Computed values

Compound, Method, Conduction-band edge of Al0.625Ga0.375As0.625Sb0.375 above that of Ga0.4375In0.5625As [eV], Valence-band edge of Ga0.4375In0.5625As above that of Al0.625Ga0.375As0.625Sb0.375 [eV], Computed energy gap of Ga0.4375In0.5625As [eV], Computed energy gap of Al0.625Ga0.375As0.625Sb0.375 [eV]
Ga0.4375In0.5625As/Al0.625Ga0.375As0.625Sb0.375 heterojunction grown on In0.375Al0.625As(001), HSE06 + spin-orbit coupling, 0.951, 0.0249, 0.625, 1.60